Simulation summary

With r2SCAN+rVV10, we obtain for N2H4 adsorbed on OH-terminated amorphous InGaZnO4 (6.9 OH nm⁻²) (intact molecule, surface coverage 0.86 nm^-2) (remark: one small patch, and a learned potential made the glass; the surface is metastable, as it has a lower form) a net Bader charge on the adsorbate of 0.09 e and a vacuum level shift on adsorption of 0.02 eV.

Calculations on polar orthorhombic (Pca21) Hf0.5Zr0.5O2 with Ce on 6.25% of the cation sites (clamped to the polar phase's (111) plane at 0% biaxial strain, in its own lowest orientation, one quasi-random Hf15Zr15Ce2O64 cell) with HSE06 on r2SCAN+rVV10 geometries (remark: not checked against measurements) yield an energy relative to the polar Pca21 film of 0.0 meV per formula unit.

With PBEsol, we obtain for the 180° domain wall on (010) in polar orthorhombic (Pca21) HfO2 (with the tetragonal pattern kept and the polar layers shifted by half a cell, at -3% biaxial strain across the polar axis) (remark: not checked against measurements) a wall energy of 437.3 mJ/m², a barrier for the whole wall to move one step (with oxygen staying in its cation tetrahedron) of 103.9 mJ/m² and a change in polarization across the wall (with oxygen staying in its cation tetrahedron) of 127.2 μC/cm².

Calculations on the reaction MoO2Cl* + H2 → (MoO2Cl·H2)* (with its H-H bond parted) on hydroxylated monoclinic ZrO2(-111), with 4.5 bridging OH per nm², carrying the product of O-H* + MoO2Cl2 → O-MoO2Cl* + HCl (1.33 nm² cell, gas at 10 Pa) with transition-state theory on r2SCAN+rVV10 (remark: not checked against measurements; a structure isn't fully relaxed; the precursor's own reaction is doubtful; the product can fall back, so it assumes a further step that takes 1 s; with estimated vibrations) yield a log10 of the net rate per site in s⁻¹, ignoring competing reactions (150 °C) of -17.8, a log10 of the net rate per site in s⁻¹, ignoring competing reactions (250 °C) of -14.2, a log10 of the net rate per site in s⁻¹, ignoring competing reactions (350 °C) of -13.5 and a log10 of the net rate per site in s⁻¹, ignoring competing reactions (450 °C) of -13.2.

Calculations on the isolated neutral Ru–Xe diatomic system (energies in the center-of-mass system, classical scattering by the repulsive branch of the lowest state identified) with scalar-relativistic PBE0 (remark: not checked against measurements) yield a momentum-transfer cross section (at 100 eV) of 5.48 Å², a momentum-transfer cross section (at 300 eV) of 3.55 Å², a momentum-transfer cross section (at 1000 eV) of 1.97 Å² and a momentum-transfer cross section (at 3000 eV) of 1.07 Å².

Calculations on an H atom (of a hydroxyl; nearest O at 0.984 and 1.70 Å; its O has Ga at 2.05 Å (which has 5 O), Ga at 2.20 Å (4 O), In at 2.40 Å (7 O)) at interstitial H (charge -1; as a hydroxyl; nearest metals Ga at 2.5 Å, Ga at 2.6 Å, Ga at 2.6 Å, Ga at 2.6 Å and In at 2.6 Å) in amorphous mixed oxide of indium, gallium and zinc in the atomic proportions 1:2:1 with LAK on r2SCAN geometries (remark: such values missed their lab check, which had only other elements; a learned potential made the glass; metals trap two of the electrons, and in HSE06 such forms are almost never as stable as charge +1) yield a quadrupole coupling C_Q of ²H of 0.223 MHz and a field-gradient asymmetry η of 0.04.

With ωB97M-V//r2SCAN+rVV10, we obtain for the reaction ZrI2* + 2 F* → Zr vacancy + ZrF2I2(g) at a top Zr atom (originally bonded to 6 F) on (100) face of β-ZrF4 (1.54 nm² slab cell) (remark: not checked against measurements) a desorption energy of the etch product of 3.40 eV.

Calculations on the reaction Mo(NtBu)2(NMe2)2 → Mo(NtBu)(NMe2)2* + NtBu* (Mo(NtBu)2(NMe2)2 = bis(tert-butylimido)bis(dimethylamido)molybdenum) at a full inhibitor layer of acetylacetone (enol) (bound by Hacac → C5H7O2* + ½ H2; 3.3 per nm²) on clean (110) facet of Mo (in-plane cell area 1.54 nm²) with rev-vdW-DF2//r2SCAN+rVV10 (remark: not checked against measurements; from a constrained structure, not a true saddle; its electronic state is in doubt; the inhibitors move aside, over an unknown barrier) yield a transition-state energy (relative to the separated reactants) of 6.21 eV, an activation barrier (from the adsorbed state) of 6.86 eV and a shift of the transition-state energy by the inhibitor (inhibited less uninhibited surface, each at its best site) of 10.42 eV.

Calculations on the gas-phase dissociative ionization e⁻ + PPhCl2 → PCl2⁺ + Ph + 2 e⁻ with ωB97M-V//ωB97X-D3(BJ) (remark: not checked against measurements) yield a thermochemical threshold energy at 0 K of 11.95 eV.

With ωB97M-V//ωB97X-D3(BJ), we obtain for the oxidative addition RhCl3(g) + HCl(g) → RhHCl4(g) (remark: this method missed its lab check on activation energies; a ground state's spin is unsure) an activation enthalpy at 298 K (from separated reactants, triplet path) of 109.0 kJ/mol.

Calculations on dissociation of adsorbed SiHI2 into SiI2* and H* on Si-terminated t-MoSi2(112) (tetragonal) with harmonic transition-state theory on rev-vdW-DF2 (remark: this method missed its lab check on barriers; a pose with a barely broken bond is lower) yield a log10 of the backward rate constant in s⁻¹ (300 °C, per site at unit coverages) of 5.1.

With r2SCAN, we obtain for B on the Se site in ZnSe (zinc selenide) a Bader charge of the B atom (defect charge +1) of -0.18 e, a Bader charge of the B atom (defect charge 0) of -0.41 e and a Bader charge of the B atom (defect charge -2) of -0.67 e.

With ωB97M-V//r2SCAN+rVV10, we obtain for methoxo(methyl)bis(methylcyclopentadienyl)hafnium adsorbed on a full inhibitor layer of (dimethylamino)trimethylsilane (bound by SiMe3(NMe2) + H* → SiC3H9* + C2H7N; 2.8 per nm²), less one molecule per cell, on amorphous SiO2 with 4.1 OH/nm² (in-plane cell area 1.45 nm²) (remark: not checked against measurements; one patch of a glass that a learned potential made; the slab has a lower form) a molecular adsorption energy (negative if bound) of -1.13 eV.

Calculations on a 4-layer stack of InSe in AbbA BccB AbbA BccB stacking (sites lettered from the bottom, anions in capitals, in an applied vertical field D/ε0, positive upward, atoms held fixed) with rev-vdW-DF2 (remark: not checked against measurements) yield an out-of-plane electronic polarizability per area over ε0 (slope of the potential step against the field) of 30.06 Å.

Calculations on diffusion of interstitial Pt in bixbyite indium oxide (path: the lowest for long-range travel, charge +2) with HSE06 (remark: depends on the cell's size; not checked against measurements) yield a lowest principal value of the saddle's elastic dipole less the ground state's orientation average (positive if it expands the crystal) of -0.5 eV, a middle principal value of the saddle's elastic dipole less the ground state's orientation average (positive if it expands the crystal) of 12.2 eV and a highest principal value of the saddle's elastic dipole less the ground state's orientation average (positive if it expands the crystal) of 15.4 eV.

Calculations on V_Cu-mediated Mn_Cu diffusion in Cu (copper) (path: the lowest for long-range travel) with r2SCAN (remark: a rival form or path lies close; the same calculation in PBEsol missed its lab check) yield a migration volume (positive if pressure raises the barrier) of 1.7 Å³, a slope of the migration barrier with tensile biaxial strain in the (111) plane of -22 meV/%, a slope of the migration barrier with tensile strain under uniaxial stress along [100] (minimum over orientations) of -62 meV/% and a slope of the migration barrier with tensile strain under uniaxial stress along [100] (maximum over orientations) of 34 meV/%.

With CCSD(T)//ωB97X-D3(BJ), we obtain for the O-transfer channel of the gas-phase Ni(CO)3 + N2O reaction leading to NiO(CO)3 + N2 (remark: the same calculation in ωB97M-V missed its lab check on transition metals' reaction enthalpies; a large T1 diagnostic; a species has a lower, rearranged form) a reaction enthalpy at 298 K of -63.5 kJ/mol.

Calculations on the gas-phase reaction e + Co(SiH3)(CO)4 → SiH3⁺ + Co(CO)4 + 2e with PBE0-D3(BJ)//ωB97X-D3(BJ) (remark: not checked against measurements; the double hybrid and the other functionals disagree) yield a thermochemical threshold energy at 0 K of 10.52 eV.

With rev-vdW-DF2, we obtain for C2H5* + O* → CH3CH* + OH* on Ru(10-11) (remark: this method missed its lab check) an activation barrier from the separately adsorbed reactants of 1.22 eV.

With rev-vdW-DF2//r2SCAN+rVV10, we obtain for the reaction Zr* + pyridine(g) → Zr(py)* (py = pyridine) at a top Zr atom (originally bonded to 6 F) on (-111) face of β-ZrF4 (1.80 nm² slab cell) (remark: not checked against measurements; a state may be metastable) a reaction energy of the ligand's uptake of -1.12 eV.

Calculations on the etch step (*Si)2(*SiCl)Si• + HF(g) → (*Si)2(*SiCl)SiF + H(g) (the dangling bond taking F from HF) on Si(100)-2×1 with the dangling bond of every dimer atom saturated by one Cl (A_cell = 1.18 nm²) with r2SCAN+rVV10 (remark: its k-points omit Γ, so the gap may be too wide) yield a calculated gap of the thin slab with its surface states (before the step) of 1.12 eV and a calculated gap of the thin slab with its surface states (after the step, with any gaseous product gone) of 1.50 eV.

Calculations on Au on the Sn site in rutile tin dioxide (under the most favourable growth conditions for the dopant, Δμ_Au = 0 eV and Δμ_Sn = -3.41 eV relative to the elemental phases) with r2SCAN with HSE06 band edges (remark: not checked against measurements) yield a formation energy with Fermi level at valence band top (charge +1) of 1.22 eV, a formation energy with Fermi level at valence band top (charge -1) of 6.03 eV and a formation energy with Fermi level in mid gap of 2.65 eV.

With transition-state theory on ωB97M-V//r2SCAN+rVV10, we obtain for the reaction Ru(PhEt)(Et-chd·H)* + H2 → RuH(PhEt)(Et-chd·H)* + H* (with that H on an atom that held the fragment) on OH-terminated amorphous Al2O3 (7.2 groups/nm²) bearing O-Ru(PhEt)(Et-chd·H)* formed from Ru(PhEt)(Et-chd) and O-H* (1.11 nm² supercell, gas pressure 10 Pa) (remark: not checked against measurements; a by-product's leaving isn't counted; a lower path may exist; a product has no bond to the surface, and might desorb; one patch of a glass that a learned potential made; other bonds change too; the adsorbed and transition states count from slightly different forms of the surface; the product can fall back, so it assumes a further step that takes 1 s; the reference surface relaxed to a lower form; the slab has a lower form; the surface rearranged as it relaxed; with estimated vibrations) a log10 of the net rate per site in s⁻¹, ignoring competing reactions (150 °C) of -5.5, a log10 of the net rate per site in s⁻¹, ignoring competing reactions (250 °C) of -3.7, a log10 of the net rate per site in s⁻¹, ignoring competing reactions (350 °C) of -2.5 and a log10 of the net rate per site in s⁻¹, ignoring competing reactions (450 °C) of -2.6.

Calculations on a Si dangling bond (backed by three Si, a model of the Pb1 centre) with added NH2 near the interface of SiO2 on Si(001) (0.7 Å into the Si from interface 2) with HISS (remark: one site in one model; shallow levels aren't counted; a lower structure may be missing) yield a stable charge across the gap of Si of 0.00 e.